Hf5MoN6 in P-62m, (10-10) surface, 4.6 Å thick film | PBEsol+DMFT | maximum long-time d-shell magnetic moment in the paramagnetic phase: 0.224 μ_B | maximum equal-time d-shell moment: 1.717 μ_B | quasiparticle mass renormalization: 1.051
RhTeBr in P2_1/m | PBEsol+DMFT | maximum long-time d-shell magnetic moment in the paramagnetic phase: 0.033 μ_B | maximum equal-time d-shell moment: 1.142 μ_B
MnPtSe4 in C2/m, Cr substituting for Mn, 1 in 6 | PBEsol+DMFT (remark: not the ground state) | maximum long-time d-shell magnetic moment in the paramagnetic phase: 3.465 μ_B | maximum equal-time d-shell moment: 3.667 μ_B
HfCo4Ag in F-43m | PBEsol+DMFT | maximum long-time d-shell magnetic moment in the paramagnetic phase: 0.632 μ_B | maximum equal-time d-shell moment: 1.549 μ_B
HfCo4Zn8 in C2/m | PBEsol+DMFT | maximum long-time d-shell magnetic moment in the paramagnetic phase: 0.511 μ_B | maximum equal-time d-shell moment: 1.429 μ_B
tetragonal CrB in I41/amd, (100) surface, 7.2 Å film | PBEsol+DMFT | maximum long-time d-shell magnetic moment in the paramagnetic phase: 2.079 μ_B | maximum equal-time d-shell moment: 2.799 μ_B
Zr4RhGa in I422, neutral Va(Rh), periodic cell with 24 atoms | PBEsol+DMFT | maximum long-time d-shell magnetic moment in the paramagnetic phase: 0.000 μ_B | maximum equal-time d-shell moment: 1.227 μ_B
Cu3BiO4 in Pm-3n, neutral Bi vacancy, 32-atom cell | PBEsol+DMFT | maximum long-time d-shell magnetic moment in the paramagnetic phase: 0.695 μ_B | maximum equal-time d-shell moment: 0.887 μ_B
Mn4AuC2As in P-6m2, Re substituting for Mn (site 1 of 2), 1 in 16 | PBEsol+DMFT | maximum long-time d-shell magnetic moment in the paramagnetic phase: 2.691 μ_B | maximum equal-time d-shell moment: 3.073 μ_B
HfMoCN in P31m, Cr(Mo) (6-fold site), 16.7% Cr-doped | PBEsol+DMFT | maximum long-time d-shell magnetic moment in the paramagnetic phase: 0.343 μ_B | maximum equal-time d-shell moment: 1.927 μ_B
TiVO3 in P21/m, (010) surface, 10.1 Å film | PBEsol+DMFT | maximum long-time d-shell magnetic moment in the paramagnetic phase: 2.660 μ_B | maximum equal-time d-shell moment: 2.830 μ_B
Ta2Nb, slab model of the (10-10) surface, parent-cubic {211} orientation, thickness of about 12 Å, with replacement of the outermost tantalum by chromium | PBEsol+DMFT | maximum long-time d-shell magnetic moment in the paramagnetic phase: 3.311 μ_B | maximum equal-time d-shell moment: 3.644 μ_B